Simulation summary

Task: estimate the TASK result for interstitial H near the interface of Al2O3 on As-terminated In0.5Ga0.5As(001) (1.3 Å into the In0.5Ga0.5As from interface 2, the lower As-terminated (001) face of In0.5Ga0.5As against Al2O3, bonded to 1 As at charge +1, bonded to 1 As at charge -1) (remark: one site in one model; a metastable level in HSE06; not converged with the cell's size; a charge may be bound only by the small cell; the same calculation in HSE06 missed its lab check).
Answer: transition level above valence band of In0.5Ga0.5As (0/-1) 0.51 eV